{"compound": "Heusler Co2TiGe", "system": "lattice fixed to that of TiCo2Si", "method": "DFT-HSE06", "lowest optical phonon at the zone centre (negative if imaginary) [cm⁻¹]": 238.1}
{"compound": "Ge5SSeTe3", "space_group": "Cm", "method": "DFT-PBEsol", "lowest optical phonon at the zone centre (negative if imaginary) [cm⁻¹]": 43.22}